DFT results

Within RPBE ΔSCF on r2SCAN+rVV10 geometries, a surface Ir atom (bonded to 9 Ir, and to Pt of the adsorbate; level with the adsorbate-free surface's top heavy atom; one of 3 alike) beside the adsorbed product of the step Pt(MeCp)Me3 → Pt(MeCp)Me2* + Me* on pristine Ir(111) (coverage 0.98 × 10¹⁴ cm⁻²) (remark: its lab check passed, but had no case like this; the product may have lower forms) is found to have an Ir 4f7/2 BE (vs. E$_{F}$, one-point calibration to experiment) of 60.37 eV and an Ir 4f7/2 binding energy shift relative to the substrate peak of -0.44 eV.